Simulation summary

1. TiRu6Si5 [Cmmm], uniaxial strain ∥ [010]: -0.5%: r²SCAN longest Ru bond length in the first coordination shell 3.033 Å, avg. transverse strain εT 0.161 %
2. RuPd2NiSi4 [Pm], uniaxial strain ∥ [010]: +0.5%: r²SCAN longest Ru bond length in the first coordination shell 2.509 Å, avg. transverse strain εT -0.156 %
3. WRu3 [Imm2], uniaxial strain ∥ [001]: -3%: r²SCAN longest Ru bond length in the first coordination shell 2.779 Å, avg. transverse strain εT 0.873 %
4. Ta6CrOsRu4 [Immm], at 3 GPa: r²SCAN longest Ru bond length in the first coordination shell 3.198 Å, dilatation ΔV/V -1.086 %
5. Ru4CoIr7 [C2], uniaxial strain ∥ [010]: -1.2%: r²SCAN longest Ru bond length in the first coordination shell 2.728 Å, avg. transverse strain εT 0.265 %
6. RuWO5 [Amm2], -0.75% equibiaxial strain in (100): r²SCAN longest Ru bond length in the first coordination shell 2.104 Å, strain perpendicular to the (100) plane 0.093 %
7. TiRuSi [Pnma], -4.5% biaxial strain in the (001) plane: r²SCAN longest Ru bond length in the first coordination shell 2.427 Å, strain perpendicular to the (001) plane 5.458 %
8. Nb3Mo2Ru [Cmmm], +1.5% biaxial strain in the (001) plane: r²SCAN longest Ru bond length in the first coordination shell 2.802 Å, strain perpendicular to the (001) plane -0.991 %
9. Ti5Ru6 [Immm], +2% biaxial strain in the (100) plane: r²SCAN longest Ru bond length in the first coordination shell 3.101 Å, strain perpendicular to the (100) plane -1.918 %
10. Ru7Al3 [C2/m], at 2 GPa: r²SCAN longest Ru bond length in the first coordination shell 3.098 Å, dilatation ΔV/V -0.770 %
11. NiRu3Co2 [Amm2], +3% biaxial strain in the (100) plane: r²SCAN longest Ru bond length in the first coordination shell 2.782 Å, strain perpendicular to the (100) plane -2.152 %
12. ruthenium tetroxide (RuO4) [C2/c], -1% equibiaxial strain in (100): r²SCAN+D3(BJ) longest Ru bond length in the first coordination shell 1.689 Å, strain perpendicular to the (100) plane 0.578 %